cyclo[CH(CH(CH3)2)CH2CH2CH(CH3)CH2CH2] adsorbed on Ru(0001) by detailed balance with unit sticking on rev-vdW-DF2 (remark: this method missed its lab check on binding energies) => lg(k_des/s⁻¹) at T = 200 °C 5.0, lg(k_des/s⁻¹) at T = 300 °C 7.1, lg(k_des/s⁻¹) at T = 400 °C 8.6
AlCp adsorbed on Al-terminated RuAl(100) by detailed balance with unit sticking on RPBE//rev-vdW-DF2 (remark: the same calculation in rev-vdW-DF2 missed its lab check on binding energies) => lg(k_des/s⁻¹) at T = 200 °C 11.8, lg(k_des/s⁻¹) at T = 300 °C 12.4, lg(k_des/s⁻¹) at T = 400 °C 12.8
Zn(C2H5)(acac) adsorbed on Mo(110), acac: acetylacetonate by detailed balance with unit sticking on r²SCAN+rVV10//rev-vdW-DF2 (remark: the same calculation in rev-vdW-DF2 missed its lab check on binding energies; some starts fell apart, so it may be short-lived) => lg(k_des/s⁻¹) at T = 200 °C -22.8, lg(k_des/s⁻¹) at T = 300 °C -15.4, lg(k_des/s⁻¹) at T = 400 °C -10.2
SiH3Cl adsorbed on Mo/Si-terminated tetragonal MoSi2(110) by detailed balance with unit sticking on optB88-vdW//rev-vdW-DF2 (remark: the same calculation in rev-vdW-DF2 missed its lab check on binding energies) => lg(k_des/s⁻¹) at T = 200 °C 0.6, lg(k_des/s⁻¹) at T = 300 °C 3.3, lg(k_des/s⁻¹) at T = 400 °C 5.2
SiH₂I₂ adsorbed on the silicon-terminated (021) face of the C49 polymorph of TiSi₂ (a axis shortest, b axis longest) by detailed balance with unit sticking on rev-vdW-DF2 (remark: this method missed its lab check on binding energies) => lg(k_des/s⁻¹) at T = 200 °C 12.2, lg(k_des/s⁻¹) at T = 300 °C 12.9, lg(k_des/s⁻¹) at T = 400 °C 13.3
adsorbed (CH₃)₂NNH₂ on W(110) by detailed balance with unit sticking on RPBE//rev-vdW-DF2 (remark: the same calculation in rev-vdW-DF2 missed its lab check on binding energies) => lg(k_des/s⁻¹) at T = 200 °C 11.2, lg(k_des/s⁻¹) at T = 300 °C 12.3, lg(k_des/s⁻¹) at T = 400 °C 13.1
SiH₄ adspecies on the Si termination of Mo₅Si₃(110) by detailed balance with unit sticking on optB88-vdW//rev-vdW-DF2 (remark: the same calculation in rev-vdW-DF2 missed its lab check on binding energies; some starts fell apart, so it may be short-lived) => lg(k_des/s⁻¹) at T = 200 °C 5.6, lg(k_des/s⁻¹) at T = 300 °C 7.3, lg(k_des/s⁻¹) at T = 400 °C 8.5
adsorbed HF on Ir(211) by detailed balance with unit sticking on optB88-vdW//rev-vdW-DF2 (remark: the same calculation in rev-vdW-DF2 missed its lab check on binding energies) => lg(k_des/s⁻¹) at T = 200 °C 11.2, lg(k_des/s⁻¹) at T = 300 °C 11.6, lg(k_des/s⁻¹) at T = 400 °C 11.9
adsorbed CH₃CHNH on Rh(111) by detailed balance with unit sticking on r²SCAN+rVV10//rev-vdW-DF2 (remark: the same calculation in rev-vdW-DF2 missed its lab check on binding energies; the slab's lower magnetic state isn't used) => lg(k_des/s⁻¹) at T = 200 °C -1.5, lg(k_des/s⁻¹) at T = 300 °C 1.9, lg(k_des/s⁻¹) at T = 400 °C 4.2
Al(CH₃CH(CH₂)CH₃)F₂ adspecies on the (110) surface of Al/Ni-terminated NiAl by detailed balance with unit sticking on rev-vdW-DF2 (remark: this method missed its lab check on binding energies) => lg(k_des/s⁻¹) at T = 200 °C -1.4, lg(k_des/s⁻¹) at T = 300 °C 2.0, lg(k_des/s⁻¹) at T = 400 °C 4.3
Cu(dmap)2 adsorbed on Al-terminated θ-CuAl2(001), dmap: 1-dimethylamino-2-propoxide by detailed balance with unit sticking on rev-vdW-DF2 (remark: this method missed its lab check on binding energies) => lg(k_des/s⁻¹) at T = 200 °C -28.9, lg(k_des/s⁻¹) at T = 300 °C -20.5, lg(k_des/s⁻¹) at T = 400 °C -14.7
CH3CN adsorbed on Al/Co-terminated CoAl(110) by detailed balance with unit sticking on optB88-vdW//rev-vdW-DF2 (remark: the same calculation in rev-vdW-DF2 missed its lab check on binding energies) => lg(k_des/s⁻¹) at T = 200 °C -4.2, lg(k_des/s⁻¹) at T = 300 °C -0.5, lg(k_des/s⁻¹) at T = 400 °C 2.1